DFT results

ωB97M-V//ωB97X-D3(BJ) run on the gas-phase dissociation c-Si5H10 → H9Si5 (SMILES [SiH]1[SiH2][SiH2][SiH2][SiH2]1) + H, parent molecule: cyclopentasilane (remark: not checked against measurements) finished: bond dissociation energy D_0 = 3.67 eV
RPBE run on Mo(110) with one in four surface atoms substituted by Ge (remark: the added element's arrangement is assumed) finished: work function = 4.27 eV
ωB97X-D3(BJ) run on transition state (TS) of the reaction SiCl3(CH2CH2CH3)(g) + Si(OH)(NH2)3(g) → Si(NH2)3(OSiCl2(CH2CH2CH3))(g) + HCl(g), singlet path; second reactant: a molecular model of a silanol on nitride; surface modeled: silicon nitride finished: length of the Si-Cl bond being cleaved = 2.59 Å, Si-Cl Mayer bond order (breaking bond) = 0.50, length of the H-O bond being cleaved = 1.04 Å, H-O Mayer bond order (breaking bond) = 0.67, r_Si–O (forming bond) = 1.74 Å, forming-bond Si-O Mayer BO = 0.90
r2SCAN+rVV10 run on antipolar orthorhombic (Pbca) ZrO2 doped with 3.12 cat.% Ca, charge-compensated by oxygen vacancies on 1.56% of the O sites, lattice-matched to the polar phase's (001) plane under -3% biaxial strain, own minimum-energy orientation, cation disorder from a single Zr31CaO63 SQS (remark: not checked against measurements) finished: ΔE vs. polar Pca21 film = -84.7 meV per formula unit
one-shot HSE06 on r2SCAN+rVV10 orbitals and geometries run on C2/m β-Ga2O3 as a free-standing (-201) film of 6 cation layers, indexing cell 12.2 × 3.0 × 5.8 Å, surface cell 2×1, HF coverage per face: 2 per 45 Å² (remark: not checked against measurements) finished: surface energy per unit area (mean of both faces, relative to the crystal and free HF at 0 K) = -0.19 J/m2, energy relative to the bulk β (C2/m) phase and free HF at 0 K = -45.2 meV per cation, mean HF uptake energy per molecule, relative to the adsorbate-free film (negative if downhill) = -1.595 eV
PBEsol on r2SCAN+rVV10 geometries run on freestanding (110)-oriented film of TiO2 in the α-PbO2 structure (Pbcn, 5 cation layers thick), hkl relative to a 4.5 Å × 5.5 Å × 4.9 Å cell, unpassivated (remark: not checked against measurements; these methods wrongly put other TiO2 phases below rutile) finished: ΔE vs. bulk rutile (P42/mnm) = 202.5 meV per cation, parent-crystal energy referenced to the bulk P42/mnm rutile phase = -23.0 meV per cation
ωB97M-V//ωB97X-D3(BJ) run on the gas-phase dissociative ionization e⁻ + MoMeCl3 → MoCl3⁺ + CH3 + 2 e⁻ (remark: not checked against measurements) finished: 0 K thermochemical limit for the reaction = 11.33 eV
ωB97M-V/SMD//B3LYP-D4 with no outer waters run on [Co(C4H4O6)(H2O)3] in water, octahedral, quartet, ligand bound by 1 alcohol OH and 2 carboxyl O, protonated at alcohol O and coordinated alcohol O; ligand, in any protonation state: L-tartrate finished: orbital energy of the HOMO = -9.666 eV, ε_LUMO (orbital may be diffuse) = 0.550 eV, ΔE_solv (continuum model) = -300.2 kJ mol⁻¹, dipole moment μ = 25.73 D
r²SCAN run on one F atom replacing one O atom in a-InGaZnO4, mean of the values at the individual sites (remark: a learned potential made the glass; not checked against measurements) finished: incorporation energy of ½F2 into the O vacancy (initial charge 0, final charge +1, Fermi energy at the CBM, negative if exothermic) = -4.83 eV, incorporation energy of ½F2 into the O vacancy (initial charge +2, final charge +1, Fermi energy at the CBM, negative if exothermic) = -4.50 eV
r²SCAN run on Cu (No. 225), substitutional Ti-Cl pair (both on Cu sites), separated by 4.58 Å, their lattice sites by 4.37 Å, 2 host atoms adjacent to both, 108-site supercell finished: change in relaxation volume upon pair formation = 0.1 Å^3, largest shift in position of any host atom = 0.11 Å, QTAIM atomic charge q(Ti) = 1.39 e, closest Ti-Cu contact = 2.55 Å, Ti off-site displacement = 0.02 Å, QTAIM atomic charge q(Cl) = -0.61 e
ωB97M-V/SMD//B3LYP-D4 with no outer waters run on MoF2(OH)4²⁻ ion in water solution, six-coordinate octahedral, total spin 1 finished: lowest Mo–F WBI = 0.41, max. WBI(Mo–F) = 0.44, min. Mo–O(hydroxo) Wiberg bond order (WBO) = 0.54, Mo–OH Wiberg bond order (highest value) = 0.71
DFT-LDA run on ZrO2 (polar orthorhombic Pca2₁) doped with Sr on 3.12% of the cation sublattice and charge-balanced by vacancies on 1.56% of O sites, biaxially strained (0%) (111) film, single Zr31SrO63 SQS, coherent polarization reversal by exchange of the polar and nonpolar spacer layers (remark: not checked against measurements) finished: switching barrier Eb = 42.8 meV per formula unit, end-point energy difference of the switching path (final minus initial) at fixed dopant arrangement = 23.1 meV per formula unit, c-axis spontaneous polarization, half the polarization change on switching = 51.6 μC/cm²
transition-state theory with Eckart tunneling on r2SCAN-D4//ωB97X-D3(BJ) run on gas-phase ligand-exchange reaction SiH(CH3)3 + Zn(C2H5)2 → Si(CH2CH3)(CH3)3 + ZnH(C2H5) (remark: not checked against measurements) finished: common logarithm of the high-pressure limiting rate coefficient in cm³ molecule⁻¹ s⁻¹ at 100 °C = -33.8, common logarithm of the high-pressure limiting rate coefficient in cm³ molecule⁻¹ s⁻¹ at 200 °C = -30.0, common logarithm of the high-pressure limiting rate coefficient in cm³ molecule⁻¹ s⁻¹ at 300 °C = -27.4, common logarithm of the high-pressure limiting rate coefficient in cm³ molecule⁻¹ s⁻¹ at 400 °C = -25.6
r2SCAN + one-dimensional multiphonon theory with HSE06 coupling run on β-Si3N4, O on the N site, N site, CN = 3 (Si), d_avg = 1.73 Å, M = 0 μB (q = +1), 1 μB (q = 0) (remark: one charge is never the lowest (negative U); one vibration describes it poorly; from an extrapolated curve; other routes probably dominate; such values missed their lab check badly, and real capture can be far faster) finished: electron capture cross section by direct multiphonon emission at 300 K for the defect in charge state +1 = 4.6e-20 cm²
harmonic transition-state theory on optB88-vdW//rev-vdW-DF2 run on SiCl_ads + H_ads -> HCl_ads + Si_ads on CoSi(100) (mixed Co/Si-terminated) (remark: the same calculation in rev-vdW-DF2 missed its lab check on barriers) finished: log10 of the forward rate constant in s⁻¹ at 200 °C, per site at unit coverages = 2.3, log10 of the forward rate constant in s⁻¹ at 300 °C, per site at unit coverages = 4.2, log10 of the forward rate constant in s⁻¹ at 400 °C, per site at unit coverages = 5.6, log₁₀(k_−1/s⁻¹), reverse step, per site with θ = 1 for each reacting adsorbate, T = 300 °C = 11.9
DFT-LDA run on wurtzite-type GaN with charge-balanced vacancy concentrations of 2.08% on the cation sublattice and 2.08% on the N sublattice, variable-cell relaxation to zero stress, Ga47N47 supercell, single-domain state (remark: not checked against measurements; the gap is narrow, which makes responses unsure) finished: piezoelectric stress coefficient e33 = 0.77 C m⁻², piezoelectric stress coefficient e31 = -0.52 C m⁻², piezoelectric stress coefficient e15 = -0.33 C m⁻², piezoelectric modulus e31,f of a laterally clamped film = -0.72 C m⁻²
r²SCAN run on Ge dangling bond (backed by three O) with added H near the interface of nitrided GeO2 on Ge(001), d_int = 5.1 Å (in a-GeO2, from interface #1) (remark: one site in one model; this method missed its lab check) finished: r(Ge-H) at charge 0 = 1.508 Å, harmonic-approximation Ge-H stretch wavenumber ν̃ at q = 0 = 2228 cm-1, anharmonic ν̃(Ge–H) stretch, charge state 0 = 2162 cm-1, harmonic ω(Ge-D) at charge state 0 = 1587 cm-1, ν_anh(Ge-D), charge 0 = 1553 cm-1
r2SCAN on r2SCAN+rVV10 geometries run on bare (110) face of RuAl, surface Ru atom (bonded to 6 Al and 4 Ru, and to Cl of the adsorbate; level with the adsorbate-free surface's top heavy atom; one of 3 alike) beside reacted SnCl4 (split into Cl2Sn (on Ru) and 2 × Cl (on Al and Ru)), surface coverage 1.00 nm⁻² (remark: other products may be lower) finished: Bader atomic charge q(Ru) in the electronic ground state = -1.55 e, final-state Bader charge of Ru, including the core-hole charge = -1.42 e, range of initial-state Ru 3d5/2 core-level shifts among like atoms (max − min) = 0.11 eV
r2SCAN+rVV10 run on amorphous SiO2 bearing 4.1 Si-CH3 per nm², with adsorbed B2H6, molecular adsorbate, areal density 0.69 nm⁻² (remark: one small patch, and a learned potential made the glass) finished: net Bader charge of the adsorbate = 0.00 e, VL shift upon adsorption = 0.02 eV
r²SCAN run on Si (No. 227), ordered alloy with selenium at a site fraction x = 1/16 on the silicon sublattice, electrically neutral F-43m cell of Si15Se, tensile test along [111], fully relaxed apart from the imposed strain (remark: the structure may change to another form before the highest stress) finished: strain perpendicular to both the pulling direction and [1-10] at 4.4% axial extension = -1.3 %, strain perpendicular to both the pulling direction and [1-10] at 4.7% axial extension = -1.3 %, strain perpendicular to both the pulling direction and [1-10] at 5% axial extension = -1.4 %, strain perpendicular to both the pulling direction and [1-10] at 7.5% axial extension = -1.7 %, strain perpendicular to both the pulling direction and [1-10] at 10% axial extension = -2.0 %, strain perpendicular to both the pulling direction and [1-10] at 12.5% axial extension = -2.3 %
GGA-PBEsol run on interstitial F at the metastable form of the coincidence interface of Al-terminated θ-CuAl2(001) with Ta-terminated WC-type TaN(0001), one impurity atom per 1.08 nm², near-coincidence match of 3:15 surface cells, in-plane rotation 15°, misfit accommodated by straining TaN 0.1% and -3.7% (remark: the same calculation in r2SCAN missed its lab check; an idealized interface, with no sites tried inside the TaN; the clean interface may be only metastable; the conductor would break within itself first; the fracture surfaces are metastable) finished: Rice-Wang change in cleavage work per impurity atom (negative when embrittling), impurity left on the TaN side of the cleaved interface = -1.12 eV
transition-state theory on optB88-vdW//r2SCAN+rVV10 run on bare (100) face of TiN, reaction Ru(tmm)(CO)3 → Ru(tmm)(CO)2* + CO* (Ru(tmm)(CO)3 = tricarbonyl(trimethylenemethane)ruthenium) at a full inhibitor layer of pyrrole (bound by pyrrole → C4H4N* + ½ H2; 3.9 per nm²), supercell area 1.78 nm², p_gas = 10 Pa (remark: not checked against measurements; from a constrained structure, not a true saddle; the inhibitors move aside, over an unknown barrier; with estimated vibrations) finished: Arrhenius activation energy at 250 °C, relative to the adsorbed state = 1.97 eV, log10 of the rate constant from the adsorbed state in s⁻¹ at 250 °C = -5.9, log10 of the rate constant of the reverse reaction in s⁻¹ at 250 °C = 7.1, log10 of the forward turnover frequency in s⁻¹ at 250 °C, neglecting the reverse reaction = -10.3
HSE run on alpha-Al2O3 (R-3c), Ge on Al's site next to a vacancy of Al, charge -1, spin 1/2, about C1 symmetry, nucleus: O with 3 Al at 1.87 to 1.99 Å, with the most spin finished: p-orbital spin population in the atom's PAW sphere = 0.656 electrons
r²SCAN run on metal-insulator-metal stack of monoclinic (010) HfO2 with (001) TiN electrodes, Hf atom (bonded to 5 O at 1.95 to 2.41 Å and 1 N at 2.19 Å; 3.2 Å from the defect's centre; 2.3 Å into the monoclinic HfO2(010) from the electrode's outer plane) at an O vacancy (4.2 Å into the monoclinic HfO2(010) from the electrode's outer plane) in a stack (remark: one small model of the interface; the stack has a lower, rebuilt form; atoms move off their sites) finished: net atomic charge of Hf from Bader analysis of the ground state = 2.61 e, electron gain on the core-hole atom in bands within about 1 eV of the Fermi level = 0.49
optB88-vdW//rev-vdW-DF2 run on the reaction Ni(CH2CHCH2)(Cp)* → Ni(CH2CHCH)(Cp)* + H* on Al/Ni-terminated NiAl(110) (remark: the same calculation in rev-vdW-DF2 missed its lab check) finished: ETS − EIS, with the adsorbed reactant as initial state = 1.06 eV, apparent activation energy relative to the gas-phase reactant = 0.37 eV
r2SCAN with HSE06 band edges run on bixbyite In2O3, Ce on the In site, 24d Wyckoff site, 6 O neighbors at an average of 2.19 Å, most favourable growth conditions, Δμ_Ce = -5.03 eV and Δμ_In = -0.02 eV relative to the elemental phases (remark: not checked against measurements) finished: formation energy in the +1 charge state with the Fermi level at the valence band maximum = -1.96 eV, E_form (EF at midgap) = -0.66 eV
r2SCAN+rVV10 run on otherwise H-covered Si(001)-2×1, with one P atom just under the site, reaction SiHCl3(g) → SiHCl2* + Cl* (dissociative adsorption) at the two atoms of one dimer (bare Si and bare Si), 2.36 nm² cell (remark: this method missed its lab check on barriers) finished: Ea from the adsorbed state = 0.26 eV, ETS relative to separated reactants = -0.11 eV, backward reaction barrier = 1.40 eV, Ea,overall (largest energy increase from any state to a later one) = 0.26 eV
PBEsol ΔSCF on r2SCAN+rVV10 geometries run on bare Ir(111) slab, C atom (bonded to 3 H and N; one of 2 alike) of intact adsorbed HNMe2, surface coverage 0.98 nm⁻² (remark: not checked against measurements) finished: core-level C 1s binding-energy shift (relative to C bonded to 3 H and N in gaseous HNMe2, after adding the adsorbate-free surface's work function) = -0.48 eV
LC-ωPBE-D3(BJ)/SMD//B3LYP-D4 run on aqueous-phase scission of the silicon–carbon bond in Si(NH2)3-CH2SiH3 (a molecular model for SiCN) by HF, plus 3 explicit H2O, etchant conc. 1 M, proceeding associatively (remark: this method missed its lab check) finished: relative Gibbs energy of the pre-reactive complex (25 °C, separated reactants as zero) = -10.3 kJ mol⁻¹, free energy of the Si–F bond-forming transition state TS1 relative to the isolated reactants at 25 °C = 6.1 kJ mol⁻¹, Gibbs free energy at 25 °C of adduct intermediate Int1 referenced to the infinitely separated reactants = -43.4 kJ mol⁻¹, ΔG_TS2 (Si-O bond forming + H transfer, T = 25 °C, relative to the free reactants) = 36.5 kJ mol⁻¹, free energy of intermediate 2 (an adduct) with respect to the isolated reactants at 25 °C = -42.8 kJ mol⁻¹, Gibbs energy of the third transition state relative to the separated reactants (Si-C breaks and H transfer, 25 °C) = 81.0 kJ/mol
LC-ωPBE-D3(BJ)/SMD//B3LYP-D4 run on the aqueous oxidation of the Ge-S bond of GeH2(OH)-SGeH3 (a cluster model of GeS2) by Br2, 3 further explicit waters, etchant at 1 mol/L, multistep oxidation (remark: this method missed its lab check; in ωB97M-V/SMD it lies below a neighboring minimum, so is no barrier from that side) finished: G_rel of the 3rd TS (H transfer, T = 25 °C, zero at separated reactants) = -24.2 kJ mol⁻¹
r2SCAN+rVV10 run on Ti_Mo in free-standing monolayer 2H-MoTe2 (remark: such values missed their lab check) finished: E(-/2-) - E_VBM = 1.15 eV, E_CBM - E(-/2-) = 0.03 eV, charge-state transition energy E(-1/-2) on the absolute vacuum scale = -3.93 eV
HSE06 (relaxed in HSE06) run on O vacancy in amorphous In–Ga–Zn–O with a cation ratio In:Ga:Zn of 2:1:2, number of atoms: 161, sample index: 1 (remark: a learned potential made the glass; not checked against measurements; corrected for the glass's own relaxation) finished: long-range migration barrier from the lowest-energy site, charge state +2 = 1.30 eV